Calculated properties

r2SCAN ΔSCF on r2SCAN+rVV10 geometries gives a surface Al atom (bonded to 9 Al, and to C of the adsorbate; 0.1 Å above the adsorbate-free surface's top heavy atom; one of 2 alike) beside the adsorbed product of the step W(CO)5* → W(CO)4* + CO* (earlier: W(CO)6 dissociates at its bond to CO) on bare Al(111) (coverage 0.91 per nm²) (remark: its lab check passed, but had no case like this; the product may have lower forms) an Al 2p3/2 core-level binding energy (CLBE, Fermi-level reference, aligned to one measured peak) of 72.87 eV, a ΔE$_B$(Al 2p3/2) relative to the substrate line of 0.21 eV, an Al 2p3/2 CLS in the initial-state approximation, relative to the substrate peak of 0.12 eV and a final-state (screening) contribution to the Al 2p3/2 binding energy shift from the substrate line of 0.09 eV. HSE06 ΔSCF on r2SCAN+rVV10 geometries predicts that a surface Al atom (bonded to 3 N; 1.8 Å below the adsorbate-free surface's top heavy atom) beside intact adsorbed EtSH on AlN(0001) with 75% F coverage relative to the top-layer Al sites (adsorbed at a surface density of 1.00 × 10¹⁴ per cm²) (remark: its lab check passed, but had no case like this; the slab has an unscreened polarization field; the slab's own field lowers the top's lines by roughly 0.55 eV against the substrate's; its calibration, in a metal, may not carry over; a bond of the surface opens) has an Al 2p3/2 core-level binding energy (CLBE, from the surface's pre-adsorption vacuum level, aligned to one measured peak) of 80.84 eV.